## hexagonal La$_2$O$_3$, complex formed by Zr substituting for La and Al substituting for La, charge -1, C1 symmetry
PBEsol at r2SCAN's lattice results
mean distance from Al to 4 O neighbours (for the defect's Al): 1.805 Å